{"formula": "gaseous nPrSH", "case": "name: 1-propanethiol", "xc": "ωB97X-D3(BJ)", "Hirshfeld partial charge on the CH3 unit [e]": 0.00, "net charge on each CH2 group from Hirshfeld population analysis [e]": 0.00, "Hirshfeld partial charge on the SH unit [e]": -0.01}
{"formula": "gaseous Ag(PH3)⁻", "case": "singlet, in loosely held pieces, anion of: (phosphine)silver", "xc": "ωB97X-D3(BJ)", "zero-point vibrational energy (ZPVE) [eV]": 0.669, "lowest harmonic wavenumber ν̃_min [cm^-1]": 46, "maximum harmonic vibrational wavenumber [cm^-1]": 2446}
{"formula": "polar o-phase (Pca21) ZrO2 (010) film with 6 layers of metal ions and vacuum on both sides", "case": "polar axis [001], 1 added O (peroxo) per side per 27 Å² cell", "xc": "r2SCAN on r2SCAN+rVV10 geometries", "remark": "not checked against measurements", "surface formation energy (mean of both faces, relative to the crystal and free O2 at 0 K) [J m⁻²]": 1.9, "E_form from bulk monoclinic P21/c and free molecular O2 at 0 K [meV per cation]": 584.8, "relative energy of the parent bulk polymorph, referenced to bulk monoclinic P21/c [meV per cation]": 50.0, "adsorption energy per O atom as peroxide, relative to the bare film and O2 (negative if favorable) [eV]": 0.092, "magnitude of the vacuum-level offset between the two faces [eV]": 0.00}
{"formula": "gaseous AsOBr", "case": "name: bromooxoarsenic", "xc": "CCSD(T)//ωB97X-D3(BJ)", "remark": "not checked against measurements", "VIE [eV]": 10.68, "IE_ad [eV]": 10.57, "VEA [eV]": 1.44, "adiabatic electron affinity EA_ad [eV]": 1.77, "VDE (anion) [eV]": 1.92}
{"formula": "Ir–hfac bond cleavage on Ir(111) (Ir(hfac)(CO)2* → Ir(CO)2* + hfac*)", "case": "hfac: hexafluoroacetylacetonate", "xc": "optB88-vdW//rev-vdW-DF2", "remark": "this method puts whole depositions too far uphill", "ΔE of reaction with adsorbates at infinite separation [eV]": 0.18}
{"formula": "AlCl3 on the bare (11-20) face of 4H-SiC", "case": "associative (non-dissociative) adsorption at 0.93 nm⁻²", "xc": "RPA@PBEsol//r2SCAN+rVV10", "remark": "not checked against measurements; counts from the monomer, though the vapour can be largely dimers", "electronic adsorption energy ΔE_ads, exothermic negative [eV]": -3.33}
{"formula": "beta-silicon nitride", "case": "gold substitutional on silicon (AuSi), net spin moment: 1 μB for charge 0, 0 μB for charge -1", "xc": "HISS", "remark": "the spin is unsure; from an extrapolated curve; such barriers missed their lab check, and real ones can be far lower", "height of the crossing point above the initial-state minimum in the configuration coordinate diagram, hole capture at q = -1 [eV]": 0.47}
{"formula": "IGZO (InGaZnO4)", "sg": "P2/m, monoclinic", "case": "rhodium substitutional on gallium (RhGa), Ga and Zn ordered in rows, charge +1, spin 1/2, about Cs symmetry, nucleus: O with 1 Ga at 1.89 Å, 1 Rh at 1.93 Å and 1 Zn at 2.06 Å, 1.93 Å from the atom with the most spin, mean of 2 alike", "xc": "PBEsol on HSE06 geometries", "isotropic part of the ¹⁷O hyperfine tensor [MHz]": -39.0, "¹⁷O anisotropic HFCC A_aniso (A∥ = A_iso + 2A_aniso) [MHz]": -15.4, "e²qQ/h for ¹⁷O [MHz]": 7.56, "N↑ − N↓ in the atom's Voronoi cell [electrons]": 0.095}
{"formula": "the reaction Al(CH2CHCH2)Cl2* → AlCl2* + CH2CHCH2* on Al/Ni-terminated NiAl(110)", "xc": "rev-vdW-DF2", "dTS(Al-C), breaking bond [Å]": 2.68, "modulus of the imaginary harmonic frequency of the transition structure on a rigid slab [cm^-1]": 62, "net QTAIM charge on the adsorbate in the transition state [e]": -0.34, "zero-point vibrational energy correction to the forward reaction barrier [eV]": -0.02}
{"formula": "gas-phase reaction SbMe2Cl → SbMe2 + Cl", "xc": "CCSD(T)//PBE0-D3(BJ)", "enthalpy of bond dissociation at 298 K [kJ/mol]": 339.2}
{"formula": "nitrogen substituting for oxygen in amorphous indium gallium zinc oxide (In:Ga:Zn = 1:2:1)", "case": "O site, originally CN = 3 with r(O–Ga) = 1.85, 1.86 Å and r(O–In) = 2.22 Å", "xc": "HSE06 hybrid DFT", "remark": "a learned potential made the glass; not checked against measurements, and a related check on crystals missed; a single hole may be bound too weakly; one site in one model; includes a lasting rearrangement of the glass", "effective electron–electron correlation energy U [eV]": 0.23}
{"formula": "elementary step H2* + I* → HI* + H* on tetragonal MoSi2(112) with Si termination", "xc": "rev-vdW-DF2", "remark": "this method missed its lab check", "Ea relative to separately adsorbed reactants [eV]": 0.88}
{"formula": "pseudomorphic Nb on Fe(100)", "case": "3 monolayers", "xc": "r2SCAN+rVV10", "vacuum level relative to the Fermi level [eV]": 4.62, "closest film–substrate contact to Fe, first film layer [Å]": 2.72, "Bader atomic charge averaged over the first layer [e]": 0.29, "magnitude of the Hirshfeld spin population N↑ − N↓ per atom in the top layer [μ_B]": 0.09, "first moment of the top layer's d-projected DOS relative to EF [eV]": 0.83}
{"formula": "dissociative electron attachment to gas-phase SnHCl3 yielding SnHCl2⁻ + Cl", "xc": "CCSD(T)//ωB97X-D3(BJ)", "remark": "not checked against measurements", "thermochemical threshold at 0 K [eV]": 0.48}
{"formula": "amorphous In-Ga-Zn oxide (In:Ga:Zn = 3:2:1)", "case": "In atom (bonded to 5 O; 3.06 Å from the defect) at interstitial H (charge -1; as a hydroxyl; nearest metals Ga at 2.4 Å, In at 2.8 Å, In at 2.9 Å, In at 3.1 Å and Ga at 3.1 Å)", "xc": "r2SCAN meta-GGA", "remark": "not checked against measurements; a learned potential made the glass; metals trap two of the electrons, and in HSE06 such forms are almost never as stable as charge +1; includes a lasting rearrangement of the glass; without the cell's charged background, about 0.2 eV higher per unit of positive charge; with the core hole its sign may differ", "initial-state indium 1s core-electron binding energy minus its mean value in the film without defects [eV]": 0.14, "change in the atom's initial-state In 1s binding energy on introducing the defect [eV]": 0.12}
{"formula": "bixbyite In2O3", "sg": "Ia-3", "case": "F on O's site next to a vacancy of In, charge -1, spin 1/2, on the In site with 6 O at a mean 2.19 Å, about C1 symmetry, nucleus: In with 6 O at 2.08 to 2.22 Å, 2.17 Å from the atom with the most spin", "xc": "DD-PBE0 on HSE06 geometries", "remark": "this charge is never the stable one; the isotropic part lacks core polarization", "isotropic part of the ¹¹⁵In hyperfine interaction [MHz]": -104, "axial component of the ¹¹⁵In hyperfine tensor, (A∥ − a_iso)/2 [MHz]": -2.99}